Simulation summary

formula  symmetry  theory  E_f [eV atom⁻¹]
Ru1 Y1  No. 166  RPA@r2SCAN  0.1
La2 Si1 Zn3  No. 69  PBEsol  -0.5